{"formula": "La4Cu", "sg": "I4/m", "xc": "r²SCAN", "modulus of rigidity [GPa]": 17, "Young's modulus E [GPa]": 42}
{"formula": "MgZnS2 (magnesium zinc sulfide)", "sg": "Pmn21", "xc": "r2SCAN+rVV10", "ΔHf [eV atom⁻¹]": -1.29}
{"formula": "brookite titanium dioxide", "measured": "static permittivity = 80 (brookite, natural mineral sample)", "xc": "r2SCANh", "static relative permittivity": 58.4}
{"formula": "alpha-gadolinium molybdate", "case": "temperature: 300, mass of: Gd, mass: 40.0", "xc": "Boltzmann equation in r2SCAN+U, with Gd's mass set to 40", "average frequency-normalised phonon broadening at 300 K from Boltzmann transport in r2SCAN+U with a modified mass for one element [%]": 4.86, "κC/(κP + κC) at T = 300 K (phonon BTE, r2SCAN+U, mass substitution on one element) [%]": 43.91, "four-phonon scattering fraction for heat-carrying phonons at 300 K (BTE, r2SCAN+U, one element's mass changed) [%]": 14.9, "phonon MFP at 50% κL accumulation at 300 K from the r2SCAN+U BTE with the atomic mass of one element modified [nm]": 4.2}
{"formula": "intermetallic Nb8Fe (3-2-12) surface", "sg": "R-3", "xc": "r2SCAN+rVV10", "electron work function [eV]": 3.86}
{"formula": "Ba7In3O2 (barium indium oxide)", "sg": "Cmmm", "case": "(010) surface", "xc": "r²SCAN", "surface energy σ [J m-2]": 0.43}
{"formula": "Y5Cu2Te2 (yttrium copper telluride)", "sg": "Cmce", "xc": "r2SCAN+rVV10, for the best-conducting or the mean polarisation", "remark": "above a zero of ε1 at 0.28 eV that is too damped to count", "lowest plasmon excitation energy (polarization-averaged or polarized along the best-conducting direction) [eV]": 14.44}
{"formula": "Ba8Zr3Sb4O24", "sg": "P-3m1", "xc": "HSE", "calculated Eg (direct) [eV]": 4.11, "density [g/cm³]": 6.59, "energy relative to competing phases [meV atom⁻¹]": 35}
{"formula": "intermetallic MoRu3", "sg": "P63/mmc", "xc": "r²SCAN", "relative spread of the superconducting gap over the Fermi surface (r2SCAN, with any SOC correction) [%]": 44, "r2SCAN London penetration depth λL in the clean limit, including any SOC correction [nm]": 43, "intrinsic coherence length ξ0 (r²SCAN, SOC-corrected where applicable) [nm]": 42, "twice the first moment of the Eliashberg function α²F(ω) [meV²]": 349, "ω_log (r2SCAN, with any SOC correction) [meV]": 20.3}
{"formula": "K2Ca2Si2O7", "sg": "C2/m", "xc": "r²SCAN", "ΔHf [eV atom⁻¹]": -2.97}
{"formula": "Pt5Se4 (platinum selenide)", "sg": "I4/m", "xc": "r²SCAN", "calculated band gap [eV]": 0.00}
{"formula": "BaIn2Te4 (barium indium telluride)", "sg": "Cccm", "xc": "r2SCAN+rVV10", "bulk modulus B0 [GPa]": 24}
{"formula": "beta-germanium nitride (11-20) surface", "sg": "P63/m", "xc": "r²SCAN", "VBM depth below vacuum (semi-local functional) [eV]": 6.39, "depth of the conduction band minimum below the vacuum level in semilocal DFT [eV]": 3.72}
{"formula": "CuCo2(PO4)2", "sg": "P-1", "xc": "HSE", "phonon mean free path at 50% cumulative lattice thermal conductivity at 300 K (BTE, HSE06) [nm]": 52.4, "4ph share of the total scattering rate of heat-carrying phonons at 300 K (HSE06 phonon BTE) [%]": 6.4}
{"formula": "Bi2TiO5 (bismuth titanium oxide)", "sg": "Cmc21", "xc": "r2SCANh", "clamped-ion dielectric permittivity ε(∞)": 4.81, "minimum optical phonon frequency at q = 0 [cm⁻¹]": 58, "ω_max(Γ) with LO–TO splitting [cm⁻¹]": 897}
{"formula": "Ir2AuBe3", "sg": "P4/mmm", "xc": "r²SCAN", "magnetization M [μB per atom]": 0.00}